DFT (PBEsol) run on rhombohedral Ge3Si7 (R3m, #160) finished: calculated energy band gap = 0.38 eV [experiment: Si0.70Ge0.30 (alloy, amorphous): optical gap 1.5 eV (film, hydrogenated amorphous alloy)]
hybrid DFT (HSE06) run on antiperovskite Lu3InN (Pm-3m) finished: calculated energy band gap = 0.00 eV